{"compound": "4H-SiC", "system": "Si(C)–Ti(Si) complex, 4H polytype, charge 0, on the C site with 4 Si at 1.89 Å and the Si site with 4 C at 1.88 to 1.89 Å, atom: Ti with 4 C at 1.99 to 2.33 Å and 4 Si at 2.35 to 2.64 Å, part of the defect", "method": "HSE06 ΔSCF on r²SCAN geometries", "remark": "such values missed their lab check, which had only other elements", "core-level Ti 2p binding-energy shift (relative to Ti on Si's site at charge 0) [eV]": -0.92}
{"compound": "bixbyite In2O3", "space_group": "#206", "system": "Si(In)–Ti(In) complex, charge +2, on the In site with 6 O at 2.13 to 2.23 Å, atom: Ti with 6 O at 1.85 to 2.35 Å, part of the defect", "method": "r²SCAN ΔSCF", "remark": "such values missed their lab check, which had only other elements", "core-level Ti 2p binding-energy shift (relative to Ti on In's site at charge +1) [eV]": 0.10, "initial-state part of the Ti 2p shift (relative to Ti on In's site at charge +1) [eV]": -0.01, "final-state (screening) part of the Ti 2p shift (relative to Ti on In's site at charge +1) [eV]": 0.11}